With r²SCAN, we obtain for Rb2Pt3Tl5 (R-3m) a magnetic moment of 0.00 Bohr magnetons per atom.